DFT results

* Ga7NP3As3 (No. 160): PET-OMat-S (machine-learned potential) shear modulus (Hill average) 39.76 GPa, Young's modulus (Hill average) 100.5 GPa, elastic constant C11 123.7 GPa, elastic constant C12 51.00 GPa, elastic constant C13 33.08 GPa, elastic constant C33 155.4 GPa
* Sn5SeTe4 (No. 166): SevenNet-0 (machine-learned potential) shear modulus (Hill average) 22.10 GPa, Young's modulus (Hill average) 56.39 GPa, elastic constant C11 70.40 GPa, elastic constant C12 22.70 GPa, elastic constant C13 33.45 GPa, elastic constant C33 56.92 GPa
* Ga4Al3N3Sb4 (No. 160): PBEsol shear modulus (Hill average) 12.72 GPa, Young's modulus (Hill average) 35.54 GPa, elastic constant C11 61.20 GPa, elastic constant C12 42.85 GPa, elastic constant C13 57.70 GPa, elastic constant C33 136.1 GPa
* Ca2CuNiGe2 (No. 115): PET-OMat-S (machine-learned potential) shear modulus (Hill average) 31.04 GPa, Young's modulus (Hill average) 79.07 GPa, elastic constant C11 115.9 GPa, elastic constant C12 18.68 GPa, elastic constant C13 44.70 GPa, elastic constant C33 77.00 GPa
* Cd3Ga3Sb3SeS2 (No. 8): PBEsol (remark: doubtful: it relaxed to a cell whose proportions differ from the given one's by over 8%) shear modulus (Hill average) 24.12 GPa, Young's modulus (Hill average) 62.91 GPa, highest zone-centre vibration of the computed cell 299.7 cm⁻¹, energy of mixing from CdGaSbSe and CdGaSbS in the R3m structure -0.287 meV/atom, Poisson's ratio (Hill average) 0.304, longitudinal speed of sound in a polycrystal 3.995 km/s
* Rb2NaInICl3 (No. 6): PBEsol shear modulus (Hill average) 5.26 GPa, Young's modulus (Hill average) 13.98 GPa, highest zone-centre vibration of the computed cell 161.7 cm⁻¹, Poisson's ratio (Hill average) 0.329, longitudinal speed of sound in a polycrystal 2.506 km/s, transverse speed of sound in a polycrystal 1.265 km/s
* PbSn3Se2S2 (No. 65): LDA shear modulus (Hill average) 34.10 GPa, Young's modulus (Hill average) 86.79 GPa, highest zone-centre vibration of the computed cell 213.3 cm⁻¹, Poisson's ratio (Hill average) 0.273, longitudinal speed of sound in a polycrystal 4.085 km/s, transverse speed of sound in a polycrystal 2.284 km/s
* KLiMgS2 (No. 119): PET-OMAD-S (machine-learned potential) shear modulus (Hill average) 11.56 GPa, Young's modulus (Hill average) 30.31 GPa, elastic constant C11 70.08 GPa, elastic constant C12 7.71 GPa, elastic constant C13 10.77 GPa, elastic constant C33 45.44 GPa
* SrMg2PtZn (No. 107): PET-OMat-S (machine-learned potential) shear modulus (Hill average) 19.75 GPa, Young's modulus (Hill average) 51.84 GPa, elastic constant C11 61.67 GPa, elastic constant C12 35.19 GPa, elastic constant C13 37.33 GPa, elastic constant C33 74.04 GPa
* Ge5S4Te (No. 166): PBEsol shear modulus (Hill average) 49.46 GPa, Young's modulus (Hill average) 119.4 GPa, elastic constant C11 130.3 GPa, elastic constant C12 30.22 GPa, elastic constant C13 45.63 GPa, elastic constant C33 108.0 GPa
* TiPtCuAl (No. 216): MACE-MPA-0 (machine-learned potential) shear modulus (Hill average) 36.87 GPa, Young's modulus (Hill average) 102.9 GPa, elastic constant C11 171.7 GPa, elastic constant C12 160.1 GPa, elastic constant C44 96.85 GPa, Poisson's ratio (Hill average) 0.395
* SnMoO4 (No. 109): MACE-MPA-0 (machine-learned potential) (remark: not the ground state) shear modulus (Hill average) 75.29 GPa, Young's modulus (Hill average) 201.2 GPa, elastic constant C11 355.1 GPa, elastic constant C12 52.63 GPa, elastic constant C13 170.5 GPa, elastic constant C33 386.1 GPa